{"formula": "In₄NAs₃", "sg": "P2₁", "case": "V_In⁰ defect (site 4 of 4), 32-site supercell, all Δμ = 0 relative to the elemental phases", "xc": "r²SCAN", "remark": "doubtful: it includes the strain energy of another functional's geometry", "defect formation energy [eV]": 1.56}